Calculated properties

## AgPd5Si in P4/mmm, point defect Mg(Ag), site fraction 1/4
r²SCAN+SOC results
density of states within about 0.4 eV of the Fermi energy: 0.468 states/eV per atom

## HfRuSb in F-43m
PBEsol results
density of states within about 0.4 eV of the Fermi energy: 1.027 states/eV per atom

## Pd9SrBa2 in C2/m
r2SCAN results
remark: doubtful: the average over energy may be far from the value at the Fermi level itself, and can even change the other way
density of states within about 0.4 eV of the Fermi energy: 0.641 states/eV per atom

## InZr4N in P2/m, point defect Zr(i)[0], 24-atom simulation cell
r²SCAN+rVV10 results
remark: doubtful: the average over energy may be far from the value at the Fermi level itself, and can even change the other way
density of states within about 0.4 eV of the Fermi energy: 0.701 states/eV per atom